DFT results

When interstitial Mo in wurtzite GaN (space group P63mc) (charge +3, spin 3/2, about Cs symmetry, nucleus: Ga with 4 N at 1.82 to 2.21 Å, 1 Mo at 2.48 Å and 1 Ga at 2.62 Å, 2.48 Å from the atom with the most spin) is calculated with HSE06 hybrid DFT (remark: the isotropic part lacks core polarization), the isotropic ⁶⁹Ga hyperfine coupling a is -20.6 MHz and the axial ⁶⁹Ga hyperfine coupling b (A∥ = a + 2b) is 4.46 MHz.